| compound | space group | case | functional | remark | transition level above the bulk valence band (+1/-1, at the core) [eV] |
|---|---|---|---|---|---|
| GaAs | F4̄3m | gallium vacancy in the core of the 30° Ga-core Shockley partial, Burgers vector 1/6⟨112⟩, line along ⟨110⟩, glide plane (111), core structure: glide set, with its core atoms paired along the line, one defect per 16.0 Å of line | HSE06 on r2SCAN geometries | not checked against measurements; includes the potential of a charged line, which depends on the cell | 0.65 |